Relaxed structures from a DFT study of NH2 adsorbed on GaN(10-10), with one F on each top Ga and one H on each top N

They can include metastable forms and reference structures, such as a clean host or a free molecule. Learned potentials proposed many of the starting structures, and made any amorphous part.

A slab (F12Ga48H14N49, net moment 1 μB), relaxed in r2SCAN+rVV10 with the first 60 atoms held:
123
Lattice="10.8451 0 0 -4.9375 9.0948 0 0 0 29" pbc="T T F"
F 1.775 0.061 5
F 4.566 1.577 5.001
F 7.358 3.093 5.001
F -0.695 4.609 5
F 2.098 6.124 5
F 4.889 7.641 5
H 8.356 1.256 5.646
H 0.303 2.772 5.646
H 3.095 4.287 5.646
H 5.887 5.803 5.646
H -2.166 7.319 5.646
H 0.626 8.835 5.646
Ga 1.409 0.735 6.594
N 8.537 0.923 6.599
Ga 4.201 2.25 6.594
N 0.484 2.439 6.599
Ga 6.993 3.766 6.594
N 3.276 3.954 6.599
Ga -1.06 5.282 6.594
N 6.068 5.47 6.599
Ga 1.732 6.798 6.594
N -1.985 6.986 6.599
Ga 4.524 8.314 6.594
N 0.807 8.502 6.599
Ga 6.811 0.772 7.478
N 3.098 0.953 7.52
Ga -1.242 2.288 7.478
N 5.89 2.469 7.52
Ga 1.55 3.803 7.478
N -2.163 3.984 7.52
Ga 4.343 5.319 7.478
N 0.629 5.5 7.52
Ga -3.711 6.835 7.478
N 3.421 7.016 7.52
Ga -0.918 8.351 7.478
N -4.632 8.532 7.52
Ga 0 0 9.345
N 7.122 0.199 9.311
Ga 2.792 1.516 9.345
N -0.931 1.714 9.311
Ga 5.585 3.031 9.345
N 1.862 3.23 9.311
Ga -2.469 4.547 9.345
N 4.654 4.746 9.312
Ga 0.324 6.063 9.345
N -3.399 6.262 9.311
Ga 3.116 7.579 9.345
N -0.607 7.777 9.311
Ga 5.423 0 10.237
Ga 8.214 1.516 10.238
Ga 0.162 3.032 10.237
Ga 2.954 4.548 10.237
Ga 5.746 6.063 10.238
Ga -2.307 7.579 10.237
N 1.7 0.198 10.264
N 4.492 1.714 10.264
N 7.284 3.23 10.265
N -0.769 4.745 10.264
N 2.023 6.261 10.264
N 4.816 7.777 10.264
Ga 1.395 0.757 12.095
N 8.518 0.956 12.07
Ga 4.189 2.275 12.095
N 0.465 2.471 12.069
Ga 6.98 3.791 12.096
N 3.258 3.987 12.07
Ga -1.073 5.306 12.095
N 6.05 5.504 12.07
Ga 1.719 6.821 12.096
N -2.003 7.018 12.069
Ga 4.51 8.338 12.095
N 0.79 8.534 12.069
Ga 6.817 0.76 12.988
N 3.096 0.955 13.012
Ga -1.235 2.275 12.987
N 5.89 2.474 13.02
Ga 1.559 3.788 12.989
N -2.164 3.989 13.021
Ga 4.349 5.307 12.988
N 0.628 5.502 13.02
Ga -3.704 6.824 12.988
N 3.418 7.019 13.021
Ga -0.911 8.338 12.986
N 6.208 8.535 13.019
N 7.122 0.194 14.814
Ga 2.788 1.523 14.847
N 9.913 1.713 14.814
N 1.866 3.223 14.814
N 4.655 4.747 14.814
Ga 0.316 6.077 14.85
N -3.396 6.26 14.814
N -0.604 7.771 14.811
Ga 10.831 0.016 14.852
Ga 5.578 3.052 14.852
Ga -2.475 4.564 14.852
Ga 3.105 7.594 14.852
N 1.709 0.162 15.703
Ga 8.223 1.496 15.735
N 4.518 1.687 15.703
Ga 0.176 3.007 15.737
N 7.303 3.202 15.731
Ga 2.966 4.523 15.738
N -0.749 4.713 15.728
Ga 5.758 6.045 15.735
N 2.04 6.228 15.728
Ga -2.294 7.566 15.734
N 4.829 7.746 15.731
Ga 0.489 9.077 15.734
H 1.613 0.49 16.67
H 4.294 1.944 16.671
H 7.122 3.534 16.684
H -0.929 5.043 16.682
H 1.861 6.559 16.681
H 4.649 8.079 16.684
F 8.577 0.833 17.338
F 6.12 5.387 17.339
F -1.935 6.897 17.339
F 0.855 8.408 17.338
F 0.515 2.377 17.356
F 3.308 3.895 17.356
N 3.225 0.716 18.268
H -1.285 9.025 18.768
H 2.865 1.352 18.985

A slab (F12Ga48H14N49, net moment 1 μB), relaxed in r2SCAN+rVV10 with the first 60 atoms held:
123
Lattice="10.8451 0 0 -4.9375 9.0948 0 0 0 29" pbc="T T F"
F 1.775 0.061 5
F 4.566 1.577 5.001
F 7.358 3.093 5.001
F -0.695 4.609 5
F 2.098 6.124 5
F 4.889 7.641 5
H 8.356 1.256 5.646
H 0.303 2.772 5.646
H 3.095 4.287 5.646
H 5.887 5.803 5.646
H -2.166 7.319 5.646
H 0.626 8.835 5.646
Ga 1.409 0.735 6.594
N 8.537 0.923 6.599
Ga 4.201 2.25 6.594
N 0.484 2.439 6.599
Ga 6.993 3.766 6.594
N 3.276 3.954 6.599
Ga -1.06 5.282 6.594
N 6.068 5.47 6.599
Ga 1.732 6.798 6.594
N -1.985 6.986 6.599
Ga 4.524 8.314 6.594
N 0.807 8.502 6.599
Ga 6.811 0.772 7.478
N 3.098 0.953 7.52
Ga -1.242 2.288 7.478
N 5.89 2.469 7.52
Ga 1.55 3.803 7.478
N -2.163 3.984 7.52
Ga 4.343 5.319 7.478
N 0.629 5.5 7.52
Ga -3.711 6.835 7.478
N 3.421 7.016 7.52
Ga -0.918 8.351 7.478
N -4.632 8.532 7.52
Ga 0 0 9.345
N 7.122 0.199 9.311
Ga 2.792 1.516 9.345
N -0.931 1.714 9.311
Ga 5.585 3.031 9.345
N 1.862 3.23 9.311
Ga -2.469 4.547 9.345
N 4.654 4.746 9.312
Ga 0.324 6.063 9.345
N -3.399 6.262 9.311
Ga 3.116 7.579 9.345
N -0.607 7.777 9.311
Ga 5.423 0 10.237
Ga 8.214 1.516 10.238
Ga 0.162 3.032 10.237
Ga 2.954 4.548 10.237
Ga 5.746 6.063 10.238
Ga -2.307 7.579 10.237
N 1.7 0.198 10.264
N 4.492 1.714 10.264
N 7.284 3.23 10.265
N -0.769 4.745 10.264
N 2.023 6.261 10.264
N 4.816 7.777 10.264
Ga 1.397 0.762 12.092
N 8.52 0.965 12.071
Ga 4.187 2.276 12.093
N 0.472 2.475 12.07
Ga 6.974 3.794 12.094
N 3.254 3.984 12.07
Ga -1.068 5.299 12.097
N 6.039 5.503 12.071
Ga 1.72 6.816 12.095
N -2.003 7.012 12.069
Ga 4.511 8.347 12.091
N 0.79 8.531 12.07
Ga 6.816 0.768 12.979
N 3.107 0.942 13.007
Ga -1.222 2.284 13.002
N 5.882 2.481 13.027
Ga 1.567 3.775 13.022
N 8.673 3.989 13.014
Ga 4.332 5.301 13
N 0.633 5.493 13.022
Ga 7.133 6.826 12.973
N 3.423 7.025 13.006
Ga -0.907 8.325 12.986
N -4.634 8.543 13.018
Ga 0.004 0.074 14.843
N 7.125 0.202 14.799
Ga 2.799 1.518 14.832
N -0.914 1.76 14.824
N 1.896 3.2 14.832
Ga -2.47 4.55 14.839
N 4.613 4.758 14.831
N 7.434 6.247 14.802
Ga 3.106 7.6 14.825
N -0.603 7.747 14.82
Ga 5.541 3.067 14.855
Ga 0.336 6.048 14.857
N 1.74 0.147 15.702
Ga 8.249 1.5 15.706
N 4.521 1.662 15.719
N 7.282 3.205 15.725
N -0.777 4.711 15.729
Ga 5.723 6.065 15.665
N 2.062 6.27 15.72
Ga -2.298 7.547 15.704
N 4.833 7.79 15.711
Ga 0.509 9.061 15.724
Ga 0.274 3.054 15.938
Ga 2.878 4.496 15.94
H 1.523 0.485 16.645
H 4.356 1.984 16.677
H 7.154 3.434 16.712
H -0.919 5.073 16.676
H 1.828 6.611 16.658
H 4.642 8.122 16.662
F 1.402 4.146 17.203
F 8.372 0.838 17.347
F 0.246 1.831 17.265
F 3.992 4.016 17.326
F 0.742 8.383 17.347
F -2.212 6.858 17.369
N 6.098 5.686 17.538
H 6.937 6.043 18.006
H 5.446 5.126 18.093

A slab (F12Ga48H14N49, net moment 1 μB), relaxed in r2SCAN+rVV10 with the first 60 atoms held:
123
Lattice="10.8451 0 0 -4.9375 9.0948 0 0 0 29" pbc="T T F"
F 1.775 0.061 5
F 4.566 1.577 5.001
F 7.358 3.093 5.001
F -0.695 4.609 5
F 2.098 6.124 5
F 4.889 7.641 5
H 8.356 1.256 5.646
H 0.303 2.772 5.646
H 3.095 4.287 5.646
H 5.887 5.803 5.646
H -2.166 7.319 5.646
H 0.626 8.835 5.646
Ga 1.409 0.735 6.594
N 8.537 0.923 6.599
Ga 4.201 2.25 6.594
N 0.484 2.439 6.599
Ga 6.993 3.766 6.594
N 3.276 3.954 6.599
Ga -1.06 5.282 6.594
N 6.068 5.47 6.599
Ga 1.732 6.798 6.594
N -1.985 6.986 6.599
Ga 4.524 8.314 6.594
N 0.807 8.502 6.599
Ga 6.811 0.772 7.478
N 3.098 0.953 7.52
Ga -1.242 2.288 7.478
N 5.89 2.469 7.52
Ga 1.55 3.803 7.478
N -2.163 3.984 7.52
Ga 4.343 5.319 7.478
N 0.629 5.5 7.52
Ga -3.711 6.835 7.478
N 3.421 7.016 7.52
Ga -0.918 8.351 7.478
N -4.632 8.532 7.52
Ga 0 0 9.345
N 7.122 0.199 9.311
Ga 2.792 1.516 9.345
N -0.931 1.714 9.311
Ga 5.585 3.031 9.345
N 1.862 3.23 9.311
Ga -2.469 4.547 9.345
N 4.654 4.746 9.312
Ga 0.324 6.063 9.345
N -3.399 6.262 9.311
Ga 3.116 7.579 9.345
N -0.607 7.777 9.311
Ga 5.423 0 10.237
Ga 8.214 1.516 10.238
Ga 0.162 3.032 10.237
Ga 2.954 4.548 10.237
Ga 5.746 6.063 10.238
Ga -2.307 7.579 10.237
N 1.7 0.198 10.264
N 4.492 1.714 10.264
N 7.284 3.23 10.265
N -0.769 4.745 10.264
N 2.023 6.261 10.264
N 4.816 7.777 10.264
Ga 1.398 0.766 12.092
N 8.523 0.954 12.067
Ga 4.186 2.276 12.092
N 0.471 2.481 12.07
Ga 6.978 3.794 12.091
N 3.262 3.989 12.071
Ga -1.077 5.311 12.092
N 6.046 5.502 12.074
Ga 1.721 6.817 12.094
N -2.016 7.019 12.077
Ga 4.515 8.333 12.096
N 0.786 8.529 12.068
Ga 6.821 0.75 12.977
N 3.094 0.964 13.022
Ga -1.233 2.285 12.975
N 5.896 2.463 13.006
Ga 1.568 3.799 13.008
N 8.673 3.996 13.023
Ga 4.352 5.293 13.011
N 0.621 5.505 13.009
Ga 7.126 6.815 13.01
N 3.424 7.009 13.016
Ga -0.92 8.343 12.982
N -4.627 8.539 13.011
Ga 0.007 0.038 14.828
N 7.129 0.179 14.801
N -0.92 1.726 14.794
Ga 5.578 3.028 14.827
N 1.883 3.276 14.833
Ga 8.351 4.581 14.846
N 4.673 4.716 14.833
Ga 0.314 6.069 14.835
Ga 3.111 7.571 14.845
N -0.617 7.765 14.809
Ga 2.791 1.581 14.852
N 7.398 6.262 14.858
N 1.724 0.201 15.72
Ga 8.247 1.475 15.699
N 4.534 1.659 15.702
Ga 0.193 3.025 15.721
N 7.308 3.182 15.714
N -0.767 4.721 15.722
N 2.008 6.234 15.72
Ga -2.313 7.586 15.692
N 4.844 7.802 15.703
Ga 0.502 9.058 15.721
Ga 3.035 4.573 15.923
Ga 5.651 6.037 15.86
H 4.313 1.995 16.646
H 4.613 8.123 16.648
H 1.541 0.524 16.675
H 7.164 3.408 16.698
H -0.906 5.037 16.685
H 1.849 6.614 16.658
F 4.141 5.731 17.212
F 8.508 0.876 17.346
F 3.12 3.382 17.277
F 0.806 8.401 17.34
F 0.365 2.354 17.351
F -2.033 6.995 17.38
N 6.553 5.587 17.596
H 7.4 6.071 17.928
H 6.04 5.075 18.313

A slab (F12Ga48H14N49, net moment 1 μB), relaxed in r2SCAN+rVV10 with the first 60 atoms held:
123
Lattice="10.8451 0 0 -4.9375 9.0948 0 0 0 29" pbc="T T F"
F 1.775 0.061 5
F 4.566 1.577 5.001
F 7.358 3.093 5.001
F -0.695 4.609 5
F 2.098 6.124 5
F 4.889 7.641 5
H 8.356 1.256 5.646
H 0.303 2.772 5.646
H 3.095 4.287 5.646
H 5.887 5.803 5.646
H -2.166 7.319 5.646
H 0.626 8.835 5.646
Ga 1.409 0.735 6.594
N 8.537 0.923 6.599
Ga 4.201 2.25 6.594
N 0.484 2.439 6.599
Ga 6.993 3.766 6.594
N 3.276 3.954 6.599
Ga -1.06 5.282 6.594
N 6.068 5.47 6.599
Ga 1.732 6.798 6.594
N -1.985 6.986 6.599
Ga 4.524 8.314 6.594
N 0.807 8.502 6.599
Ga 6.811 0.772 7.478
N 3.098 0.953 7.52
Ga -1.242 2.288 7.478
N 5.89 2.469 7.52
Ga 1.55 3.803 7.478
N -2.163 3.984 7.52
Ga 4.343 5.319 7.478
N 0.629 5.5 7.52
Ga -3.711 6.835 7.478
N 3.421 7.016 7.52
Ga -0.918 8.351 7.478
N -4.632 8.532 7.52
Ga 0 0 9.345
N 7.122 0.199 9.311
Ga 2.792 1.516 9.345
N -0.931 1.714 9.311
Ga 5.585 3.031 9.345
N 1.862 3.23 9.311
Ga -2.469 4.547 9.345
N 4.654 4.746 9.312
Ga 0.324 6.063 9.345
N -3.399 6.262 9.311
Ga 3.116 7.579 9.345
N -0.607 7.777 9.311
Ga 5.423 0 10.237
Ga 8.214 1.516 10.238
Ga 0.162 3.032 10.237
Ga 2.954 4.548 10.237
Ga 5.746 6.063 10.238
Ga -2.307 7.579 10.237
N 1.7 0.198 10.264
N 4.492 1.714 10.264
N 7.284 3.23 10.265
N -0.769 4.745 10.264
N 2.023 6.261 10.264
N 4.816 7.777 10.264
Ga 1.396 0.758 12.095
N 8.519 0.956 12.07
Ga 4.188 2.274 12.095
N 0.466 2.47 12.069
Ga 6.979 3.79 12.096
N 3.259 3.987 12.069
Ga -1.074 5.305 12.095
N 6.05 5.503 12.07
Ga 1.721 6.822 12.095
N -2.003 7.019 12.07
Ga 4.512 8.338 12.095
N 0.79 8.535 12.07
Ga 6.818 0.759 12.988
N 3.097 0.954 13.02
Ga -1.235 2.276 12.988
N 5.888 2.472 13.021
Ga 1.557 3.791 12.985
N 8.677 3.987 13.02
Ga 4.349 5.307 12.988
N 0.628 5.503 13.011
Ga -3.703 6.822 12.988
N 3.421 7.022 13.02
Ga -0.91 8.335 12.989
N -4.633 8.536 13.021
N 7.123 0.198 14.815
Ga 2.785 1.53 14.849
N -0.928 1.712 14.813
N 1.865 3.223 14.81
N 4.654 4.742 14.813
Ga 0.32 6.07 14.846
N -3.399 6.261 14.815
N -0.603 7.77 14.816
Ga -0.007 0.017 14.851
Ga 5.574 3.047 14.851
Ga 8.364 4.563 14.853
Ga 3.109 7.598 14.853
N 1.718 0.167 15.728
Ga 8.227 1.497 15.735
N 4.508 1.682 15.728
Ga 0.175 3.017 15.733
N 7.298 3.198 15.732
Ga 2.958 4.528 15.733
N -0.758 4.709 15.702
Ga 5.755 6.043 15.735
N 2.049 6.232 15.702
Ga -2.294 7.557 15.738
N 4.835 7.749 15.731
Ga 0.497 9.072 15.738
H 1.539 0.498 16.681
H 4.329 2.012 16.681
H 7.118 3.532 16.684
H -0.849 5.036 16.671
H 1.823 6.485 16.671
H 4.653 8.081 16.684
F 8.586 0.835 17.338
F 0.529 2.353 17.339
F 3.323 3.87 17.339
F 6.116 5.382 17.338
F -1.955 6.942 17.363
F 0.828 8.455 17.364
N 0.645 5.479 18.279
H 0.222 6.233 18.831
H 1.015 4.801 18.952
